DFT results

## Li2TiCl6 (R-3), (0001) surface
r2SCAN+rVV10 results
ionization energy (IE) calculated with a semilocal XC functional: 8.18 eV
electron affinity (semilocal DFT): 5.77 eV

## MgAl$_2$SiN$_4$ (No. 7)
r2SCAN+rVV10 results
V/N: 10.5 Å³ per atom

## Lu2Sn2O7 (Fd-3m)
HSE06 hybrid DFT results
calculated energy band gap: 4.46 eV

## Rb$_2$NaRuBr$_6$ (No. 14)
r2SCAN+rVV10 results
highest magnetic moment on any atom: 0.78 Bohr magnetons
spontaneous magnetization: 0.02 T
E(lowest non-FM order) − E(FM): -3 meV per magnetic atom

## Ag$_{16}$Hg$_7$PdGe$_8$S$_{32}$ (No. 1)
r2SCANh results
V/N: 22.8 Å³ per atom

## Bi$_2$Se$_2$S (No. 166)
HSE06 with spin-orbit coupling results
calculated energy band gap: 0.13 eV

## Fe$_3$Ge (No. 225)
r2SCAN meta-GGA results
mean E$_{vac}$ for a set of vacancies: 0.28 eV

## PbCu$_2$O$_4$ (No. 88)
r2SCAN+U+rVV10 results
magnetic moment per atom: 0.00 μ_B/atom

## BaAg2GeS4 (I222)
r2SCAN+rVV10 results
modulus of elasticity in shear: 19 GPa
modulus of elasticity: 51 GPa

## KGdOF2 (Pnma)
r2SCAN meta-GGA results
highest magnetic moment on any atom: 6.81 Bohr magnetons
spontaneous magnetization: 0.00 T
E(lowest non-FM order) − E(FM): -1 meV per magnetic atom

## Hf$_5$N$_4$ (No. 87)
r2SCAN meta-GGA results
magnetic moment per atom: 0.00 μ_B/atom

## K24Mg3AlI32 (Fm-3m)
r2SCAN+rVV10 results
formation enthalpy: -1.53 eV per atom

## Ni$_2$PtSi$_6$ (No. 15), (13$\bar{1}$) slab, no spin
r2SCAN meta-GGA results
surface energy: 0.99 J m⁻²

## FeOCl-type titanium(III) oxychloride (No. 59)
HSE06 hybrid DFT results
calculated smallest direct gap: 2.37 eV
density ρ: 2.84 g/cm^3
E$_{hull}$ (compound itself excluded from the hull): -70 meV atom⁻¹
experiment: band gap = 1.8 eV, density = 3.14 g/cm³ (FeOCl type, 293 K, pycnometry)

## Ca4CuHf3O12 (P-1)
r2SCAN meta-GGA results
V/N: 12.2 Å³ per atom

## BaY$_4$Ga$_4$ (No. 59)
r2SCAN+rVV10 results
formation enthalpy: -0.65 eV per atom

## LiAgScInO$_4$ (No. 11), (001) slab
r2SCAN meta-GGA results
surface energy: 0.72 J m⁻²

## K8HfMo6O24 (P21/c), (100) surface
r2SCAN meta-GGA results
E$_{ads}$(H$_2$O) on a metal or metalloid ion: -0.76 eV
E$_{ads}$(NH$_3$) on a metal or metalloid ion: -0.52 eV
E$_{ads}$(H$_2$O) − E$_{ads}$(NH$_3$) on a metal or metalloid ion: -0.24 eV

## LaAlS$_3$ (No. 15)
HSE06 hybrid DFT results
calculated smallest direct gap: 3.57 eV
calculated E$_g$^SOC: 3.50 eV

## Tl$_6$Ti$_2$O$_7$ (No. 148), (11$\bar{2}$0) slab
r2SCAN+rVV10 results
surface energy: 0.36 J m⁻²

## Ba$_4$AgSbTe$_2$ (No. 123)
r2SCAN+rVV10 results
formation enthalpy: -1.37 eV per atom

## In$_2$V$_3$Cl$_8$ (No. 166)
r2SCAN+rVV10 results
remark: the magnetic order is undecided
magnetic moment per atom: 0.00 μ_B/atom

## Ba$_2$AgTaO$_5$ (No. 123)
r2SCAN meta-GGA results
V/N: 16.1 Å³ per atom

## BaSnGe (No. 156)
HSE06 hybrid DFT results
remark: without spin-orbit coupling
calculated energy band gap: 0.08 eV